Simulation summary

Within r²SCAN, Mg_{Hf}–V_{O} in ordered Hf0.5Zr0.5O2 (space group Pc, No. 7) (polar orthorhombic polymorph, (001) planes occupied alternately by hafnium and zirconium, defect of net charge 0 at the oxygen position 2.04 to 2.13 Å from 2 Hf and 2.17 Å from 1 Zr) (remark: such values missed their lab check) is found to have an O 1s XPS binding energy shift from the pristine host (initial-state approximation, one atom 3.1 Å away from the defect center) of 0.15 eV, an O 1s binding energy shift from the defect-free crystal in the initial-state approximation, for one atom 3.2 Å from the defect centre (lower value of 2 site types at this distance) of -0.35 eV, an initial-state O 1s core-level binding energy shift relative to the pristine crystal for an atom 3.2 Å from the defect center (higher value of 2 inequivalent site types at that distance) of 0.01 eV, an O 1s binding energy shift from the defect-free crystal in the initial-state approximation, for one atom 3.4 Å from the defect centre (lower value of 2 site types at this distance) of 0.09 eV, an initial-state O 1s core-level binding energy shift relative to the pristine crystal for an atom 3.4 Å from the defect center (higher value of 2 inequivalent site types at that distance) of 0.40 eV and an O 1s XPS binding energy shift from the pristine host (initial-state approximation, one atom 3.6 Å away from the defect center) of 0.01 eV.
Within r²SCAN, C on O's site in monoclinic ZrO2 (space group P21/c) (charge -2, on the O site with 4 Zr at 2.15 to 2.27 Å) (remark: such values missed their lab check) is found to have an O 1s XPS binding energy shift from the pristine host (initial-state approximation, one atom 2.6 Å away from the defect center) of -0.56 eV, an O 1s binding energy shift from the defect-free crystal in the initial-state approximation, for one atom 2.7 Å from the defect centre (lower value of 2 site types at this distance) of -0.47 eV, an initial-state O 1s core-level binding energy shift relative to the pristine crystal for an atom 2.7 Å from the defect center (higher value of 2 inequivalent site types at that distance) of -0.41 eV, a ΔEB(O 1s) relative to the perfect crystal (initial state, mean of 2 atoms 2.8 Å from the defect centre) of -0.41 eV, a ΔEB(O 1s) relative to the perfect crystal (initial state, mean of 2 atoms 3.0 Å from the defect centre) of -0.36 eV and an O 1s XPS binding energy shift from the pristine host (initial-state approximation, one atom 3.1 Å away from the defect center) of -0.40 eV.
C_{O}–Ga_{i} in beta-gallium oxide (q = +1, sites: Ga (4 O at 1.84–1.87 Å) and O (3 Ga at 1.84–1.94 Å)) was studied in r²SCAN (remark: such values missed their lab check), where its average initial-state O 1s core-level shift (CLS, binding-energy scale) from pristine bulk for 2 atoms in the shell 2.4 Å from the defect center, lower in value of the shell's 2 environments equals 0.11 eV, its initial-state O 1s core-level binding energy shift relative to the pristine crystal for an atom 2.4 Å from the defect center (higher value of 2 inequivalent site types at that distance) equals 0.32 eV, its ΔEB(O 1s) relative to the perfect crystal (initial state, mean of 2 atoms 3.1 Å from the defect centre) equals 0.98 eV, its O 1s XPS binding energy shift from the pristine host (initial-state approximation, one atom 3.2 Å away from the defect center) equals 1.03 eV, its O 1s XPS binding energy shift from the pristine host (initial-state approximation, one atom 3.3 Å away from the defect center) equals 0.11 eV and its O 1s XPS binding energy shift from the pristine host (initial-state approximation, one atom 3.8 Å away from the defect center) equals -0.22 eV.
Within r²SCAN, Sn_{Si}–O_{i} in alpha-quartz silica (space group P3_221, No. 154) (net charge -2 e) (remark: such values missed their lab check) is found to have an O 1s XPS binding energy shift from the pristine host (initial-state approximation, one atom 3.1 Å away from the defect center) of -3.13 eV, an O 1s BE shift vs. the defect-free crystal in the initial-state approximation (single atom 3.3 Å from the defect centre, 3rd highest in value of 3 environments at this distance) of -2.28 eV, an initial-state O 1s core-level binding energy shift relative to the pristine crystal for an atom 3.3 Å from the defect center (2nd highest value among 3 inequivalent site types at that distance) of -1.95 eV, an initial-state O 1s BE shift vs. pristine bulk (one atom at 3.3 Å from the defect center, highest-valued of 3 distinct environments there) of -1.36 eV, an O 1s XPS binding energy shift from the pristine host (initial-state approximation, one atom 3.7 Å away from the defect center) of -2.49 eV and an O 1s XPS binding energy shift from the pristine host (initial-state approximation, one atom 4.6 Å away from the defect center) of -2.58 eV.
Within r²SCAN, C on Al's site next to a vacancy of Al in α-Al2O3 (space group R-3c) (charge -2) (remark: such values missed their lab check) is found to have a ΔEB(O 1s) relative to the perfect crystal (initial state, mean of 3 atoms 1.8 Å from the defect centre) of -0.58 eV, a ΔEB(O 1s) relative to the perfect crystal (initial state, mean of 3 atoms 2.1 Å from the defect centre) of 1.99 eV, a ΔEB(O 1s) relative to the perfect crystal (initial state, mean of 3 atoms 3.0 Å from the defect centre) of -0.67 eV, a ΔEB(O 1s) relative to the perfect crystal (initial state, mean of 3 atoms 4.3 Å from the defect centre) of -2.09 eV and a ΔEB(O 1s) relative to the perfect crystal (initial state, mean of 3 atoms 5.1 Å from the defect centre) of -1.91 eV.
Within r²SCAN, C_{O}–Ga_{In} in bixbyite indium oxide (space group Ia-3, No. 206) (In site (6 × O, 2.13–2.23 Å), q = +2) (remark: such values missed their lab check) is found to have an O 1s BE shift vs. the defect-free crystal in the initial-state approximation (single atom 2.2 Å from the defect centre, 3rd highest in value of 3 environments at this distance) of 1.49 eV, an initial-state O 1s core-level binding energy shift relative to the pristine crystal for an atom 2.2 Å from the defect center (2nd highest value among 3 inequivalent site types at that distance) of 1.56 eV, an initial-state O 1s BE shift vs. pristine bulk (one atom at 2.2 Å from the defect center, highest-valued of 3 distinct environments there) of 2.73 eV, an O 1s XPS binding energy shift from the pristine host (initial-state approximation, one atom 2.3 Å away from the defect center) of 2.70 eV, an O 1s XPS binding energy shift from the pristine host (initial-state approximation, one atom 2.9 Å away from the defect center) of 1.03 eV and a ΔEB(O 1s) relative to the perfect crystal (initial state, mean of 2 atoms 3.5 Å from the defect centre) of 0.78 eV.
Within r²SCAN, F_{O}–Sn_{Hf} in m-hafnium oxide (O site (3 × Hf, 2.04–2.14 Å), q = -1) (remark: such values missed their lab check) is found to have an O 1s BE shift vs. the defect-free crystal in the initial-state approximation (single atom 2.4 Å from the defect centre, 3rd highest in value of 3 environments at this distance) of -0.64 eV, an initial-state O 1s core-level binding energy shift relative to the pristine crystal for an atom 2.4 Å from the defect center (2nd highest value among 3 inequivalent site types at that distance) of -0.40 eV, an initial-state O 1s BE shift vs. pristine bulk (one atom at 2.4 Å from the defect center, highest-valued of 3 distinct environments there) of -0.31 eV, an O 1s XPS binding energy shift from the pristine host (initial-state approximation, one atom 2.9 Å away from the defect center) of -0.68 eV, an O 1s binding energy shift from the defect-free crystal in the initial-state approximation, for one atom 3.1 Å from the defect centre (lower value of 2 site types at this distance) of -0.51 eV and an initial-state O 1s core-level binding energy shift relative to the pristine crystal for an atom 3.1 Å from the defect center (higher value of 2 inequivalent site types at that distance) of -0.11 eV.
Within r²SCAN, Mg_{Zn}–Sn_{In} in InGaZnO4 (IGZO) (space group P2/m, No. 10) (q = +1 defect on the In lattice site with d(In–O) = 2.17–2.23 Å (×6), Ga/Zn row-ordered model) (remark: such values missed their lab check) is found to have an initial-state O 1s core-level binding energy shift relative to the pristine crystal for an atom 3.1 Å from the defect center (higher value of 2 inequivalent site types at that distance) of 0.63 eV, an O 1s binding energy shift from the defect-free crystal in the initial-state approximation, for one atom 3.8 Å from the defect centre (lower value of 2 site types at this distance) of 0.31 eV and an initial-state O 1s core-level binding energy shift relative to the pristine crystal for an atom 3.8 Å from the defect center (higher value of 2 inequivalent site types at that distance) of 0.65 eV.
Within r²SCAN, interstitial H in wurtzite ZnO (space group P63mc) (charge +1) (remark: such values missed their lab check) is found to have an O 1s XPS binding energy shift from the pristine host (initial-state approximation, one atom 1.0 Å away from the defect center) of 1.69 eV, a ΔEB(O 1s) relative to the perfect crystal (initial state, mean of 3 atoms 2.7 Å from the defect centre) of 0.58 eV, a ΔEB(O 1s) relative to the perfect crystal (initial state, mean of 6 atoms 3.3 Å from the defect centre) of 0.40 eV and an O 1s XPS binding energy shift from the pristine host (initial-state approximation, one atom 4.3 Å away from the defect center) of 0.69 eV.